Calculated properties

Crystal  Symmetry  System  Method  Remark  Defect formation energy [eV]
ZrHf6CN6  R3m  neutral vacancy on the hafnium sublattice (V_Hf) (site 3 of 6), 42-atom cell, μi = μi(pure element)  DFT (PBEsol)  -  2.8
TiSc4As5  I4/m  neutral vacancy on the scandium sublattice (V_Sc), 40-atom cell, μi = μi(pure element)  r2SCAN meta-GGA  -  4.4
1T-PdSe2  -  neutral vacancy on the palladium sublattice (V_Pd), 27-atom simulation cell, Se-rich chemical potentials  rVV10  -  1.4
Ti3NbO8  Immm  neutral vacancy on the oxygen sublattice (V_O) (site 2 of 3), 36-atom cell, μi = μi(pure element)  OFR2  doubtful: it includes the strain energy of another functional's geometry  5.6
BiCa2As  P4/mmm  neutral bismuth self-interstitial (Bi_i), 32-atom cell, μi = μi(pure element)  r2SCAN meta-GGA  doubtful  2.2
Al3ZnY2  Fmmm  neutral vacancy on the yttrium sublattice (V_Y) (next to 8 Al, 2 Y and 4 Zn), 36-atom cell, μi = μi(pure element)  SOGGA  doubtful: it includes the strain energy of another functional's geometry  3.6
Y2Sc2O  P4/mmm  neutral Sc vacancy (12-fold site), 30-atom cell, from the pure elements  HSE06 hybrid DFT  doubtful: it includes the strain energy of another functional's geometry  1.9
In2CdSeTe3  P1  neutral indium-on-selenium antisite defect (In_Se), 35-atom cell, μi = μi(pure element)  optB88-vdW  doubtful: it includes the strain energy of another functional's geometry  2.2
InPtTi6  Pm-3  neutral indium-on-titanium antisite defect (In_Ti), 32-atom cell, μi = μi(pure element)  BEEF-vdW  doubtful: it includes the strain energy of another functional's geometry  0.8
InRh4TiMg2  P4/mmm  neutral vacancy on the indium sublattice (V_In), 32-atom cell, μi = μi(pure element)  vdW-DF3-opt1  doubtful: it includes the strain energy of another functional's geometry  3.7
Pd8Rh  I4/mmm  neutral rhodium-on-palladium antisite defect (Rh_Pd) (next to 10 Pd and 2 Rh), 27-atom simulation cell, Rh-rich chemical potentials  r2SCAN meta-GGA  -  0.3
Sc3BC3  P4/mmm  neutral C vacancy (next to 6 Sc), 28-atom cell, from the pure elements  PET-OMat-S (machine-learned potential)  -  0.4